DFT results

| Crystal | Symmetry | Case | Functional | Remark | WF [eV] |
|---|---|---|---|---|---|
| Hf2CoSn | P21/m | (100) surface, t_film = 16.3 Å | optB88-vdW | - | 4.12 |
| Bi5Se8 | F-43m | (001) surface, 11.9 Å film | HSE06 | - | 5.41 |
| Ti2Bi | I4/mmm | (100) surface, t_film = 4.1 Å | r2SCAN+SOC | doubtful: the cells may differ in a second way, such as a distortion that only some of them made, so their differences needn't come from the stated change | 3.84 |
| TaRh2Ga | P4/mmm | (110) surface, t_film = 8.1 Å | HISS+SOC | - | 4.68 |